DFT results

Task: estimate the r2SCAN result for the (01-18) face of TiNbC2 in No. 166.
Answer: surface energy 1.60 J/m2